First-principles data

## Nb2CuLiO6 (No. 146)
r²SCAN results
m* of holes parallel to the (001) plane: 3.8 m0

## RuLa8Ge2 (No. 12)
r²SCAN results
cell volume per atom: 31.4 Å³/atom